Calculated properties

| formula | functional | calculated energy gap [eV] | experiment |
|---|---|---|---|
| chalcopyrite copper gallium ditelluride | LDA (VWN) | 0.17 | band gap 1.23 eV (chalcopyrite) |